formula & symmetry & theory & result \\
\hline
Sc$_{2}$CF$_{2}$ & P$\bar{3}$m1, No. 164 & r2SCAN & calculated band gap 1.26 eV \\
stannite-type CuMn$_{2}$InSe$_{4}$ & I$\bar{4}$2m, No. 121 & r2SCAN, under hydrostatic pressure & bulk modulus under hydrostatic pressure 56 GPa \\
LuRhH$_{6}$ & F$\bar{4}$3m, No. 216 & r2SCAN & density 6.34 g/cm³; cohesive energy 3.45 eV/atom \\
ZnPo & P63mc & a fit to the RPA's screening (on r2SCAN's bands) & inverse range of the screening 1.13 Å⁻¹ \\
Li$_{2}$MgSiSe$_{4}$ & I$\bar{4}$, No. 82 & r2SCAN & volume 23.8 Å³/atom \\
PrPd2Hg4Tl3 & I-4m2, tetragonal & PBEsol & mean linear thermal expansion at 300 K in the full quasi-harmonic approximation by PBEsol 21.9 10⁻⁶/K; share of the positive part of the expansion at 300 K that modes with a negative Grüneisen parameter cancel, by PBEsol 0.0 % \\
ordered In$_{0.25}$Ga$_{0.75}$Se & R3m, No. 160 & r2SCAN+rVV10 & calculated Kane energy of the transition across the least direct gap 2.73 eV \\
SrIr$_{2}$Ge$_{2}$ & I4/mmm, No. 139 & phonons alone in PBEsol, at 300 K & mean free path of electrons at 300 K 12.3 nm \\
SiB2O5 & R32 & r2SCAN+rVV10 & net magnetic moment 0.00 μB/atom \\
CuHS & P2/c & r2SCAN+D4 & lowest optical vibration at Γ 32 cm⁻¹; highest vibration at Γ, with the longitudinal shift 2545 cm⁻¹ \\
CaY$_{3}$ScSi$_{3}$ & P$\bar{6}$c2, No. 188 & r2SCAN & density 3.79 g/cm³; cohesive energy 4.80 eV/atom; states at Fermi level 0.174 per eV per atom \\
KSbBr$_{4}$ & C2/c, No. 15 & HSE06 & calculated least direct gap 3.48 eV \\